Calculated properties

r²SCAN on r²SCAN+rVV10 geometries predicts that a free-standing (101) film of 6 cation layers cut from anatase (I41/amd) TiO2 (2×1 cell, bare, doped with 1 Sr for Ti and 1 O vacancy per 39 Å² cell, dopants in the outermost cation layer) (remark: not checked against measurements; includes a lasting rearrangement of the host) has a solution energy (taking up rock-salt SrO and giving off rutile TiO2) of -0.038 eV per Sr and a dopant-induced shift in the vacuum-level step ΔE_vac (dopant side minus far side) of -2.03 eV.
one-shot HSE06 on r²SCAN+rVV10 orbitals and geometries gives a free-standing (111) slab of polar orthorhombic (Pca21) ZrO2 with 6 cation layers (Ps ∥ c, OH⁻-covered positive face and H⁺-covered negative face (1 each), 1 Sr on Zr and 1 V_O per 46 Å² cell, dopants in the middle layers) (remark: not checked against measurements; the doped film is only metastable) an energy to dissolve NaCl-structure SrO in the host and precipitate monoclinic ZrO2 of 0.923 eV per Sr.
one-shot HSE06 on r²SCAN+rVV10 orbitals and geometries predicts that a substrate-free (0001) slab of 6 cation planes cut from hexagonal La2O3 (space group P-3m1) (Miller indices w.r.t. a = 3.9, b = 3.9, c = 6.1 Å, 2 by 2 supercell, clean, 1 V_O and 2 Sr_La per 53 Å², dopants in the outermost cation plane) (remark: not checked against measurements) has a solution energy (taking up rock-salt SrO and giving off hexagonal La2O3) of 0.468 eV per Sr.
r²SCAN on r²SCAN+rVV10 geometries predicts that an M-phase (P21/c) Hf0.5Zr0.5O2 (-111) film with 6 layers of metal ions and vacuum on both sides (Hf and Zr in alternate planes, with 2 H2O taken up on each face, doped with 1 Sr for Hf and 1 O vacancy per 44 Å² cell, dopants in the second cation layer at the face with the higher vacuum level before doping) (remark: not checked against measurements) has an energy to dissolve NaCl-structure SrO in the host and precipitate monoclinic HfO2 of 1.458 eV per Sr.